When AlB2-type BaGa$_2$ is calculated with linear response in PBEsol, the electron-phonon coupling λ is 0.66.
When SrGeH (Cmcm, orthorhombic) is calculated with linear response in r²SCAN, the electron-phonon coupling λ is 0.57.